DFT results

[r2SCAN+rVV10] Rb2NpS3 (space group C2/m): abs(m_spin) on Np (SOC) = 2.80 μ_B
[r2SCAN+rVV10 shifted to the HSE06 gap] Dy2GeAt2 (space group R-3m): index of refraction at 589 nm for light polarized perpendicular to the c-axis = 2.57, c-axis refractive index at 589 nm = 3.42
[DFT-r2SCAN] tetragonal FeCo4Ir (space group #123): saturation magnetic polarisation J_s = 1.92 T, Fermi-level spin polarization = -61 %
[DFT-r2SCAN] orthorhombic La3PdAg2 (space group #65): mean atomic volume = 27 Å^3/atom
[DFT-r2SCAN] monoclinic Sc2Pt2Ga3Al (space group #8): elastic constant C46 = 0.2 GPa
[r2SCAN+rVV10] orthorhombic TlCuPu2Se4 (space group #63): 6s-projected electron count per Tl site in the occupied bands = 1.9, centroid of the occupied Tl 6s PDOS (E_VBM = 0) = -4.91 eV, 6p-projected electron count per Tl site in the occupied bands = 0.9, 3d-projected electron count per Cu site in the occupied bands = 9.7, centroid of the occupied Cu 3d PDOS (E_VBM = 0) = -2.33 eV, 6d-projected electron count per Pu site in the occupied bands = 2.1
[DFT-r2SCAN] tetragonal La2Ni3AgSn4 (space group #115): ε_2^inter(3 eV) = 10, ε_2^inter(5 eV) = 7.7
[r2SCAN shifted to the HSE06 gap] tetragonal Ca4PS2Cl (space group #139): calculated offset of the absorption onset above the band gap = 0.07 eV, energy at which direct absorption first reaches 10 per micrometre = 3.03 eV, direct absorption coefficient at 589 nm = 0.00 per μm, ideal solar cell efficiency η (thickness L = 0.5 μm, direct absorption) = 13.6 %